ordered Ga₀.₆Al₀.₄As₀.₈P₀.₂ (Cm)
functional: r2SCAN
remark: doubtful: it includes the strain energy of another functional's geometry
Ga₃Al₂P₅–Ga₃Al₂As₅ mixing energy (Cm endmembers as reference): 5.375 meV atom⁻¹